Simulation summary

PBE+D3(BJ) predicts that Sb4SSe2Te3 in Cm (+1% biaxial strain in the (001) plane) has a length of lattice vector a of 19.58 Å, a cell length b of 4.163 Å, a lattice parameter c of 7.096 Å, a density of 6.140 g cm⁻³, an average distance from each atom to its closest neighbor of 2.903 Å and a shortest Se–X distance (X in the first shell) of 2.784 Å.